Computed values

a-Ga2O3, Ga atom (neighbours O at 1.82, 1.84, 1.92 and 2.04 Å; nearest metal Ga at 2.83 Å; 1.94 Å from the defect) at an O vacancy (charge +1; the missing O was bonded to 2 Ga; nearest metals Ga at 1.8 Å, Ga at 1.9 Å, Ga at 2.6 Å, Ga at 3.6 Å and Ga at 3.6 Å)
functional: r2SCAN meta-GGA
remark: not checked against measurements; a learned potential made the glass; the structure isn't a minimum in HSE06; this method's Ga and In couplings were 30 to 70% too small in two measured radicals; the isotropic part lacks core polarization; this form is never the stable one in HSE06
isotropic ⁶⁹Ga hyperfine coupling: 234 MHz
principal ⁶⁹Ga hyperfine value (smallest in size): 208 MHz
principal ⁶⁹Ga hyperfine value (middle in size): 210 MHz
principal ⁶⁹Ga hyperfine value (largest in size): 284 MHz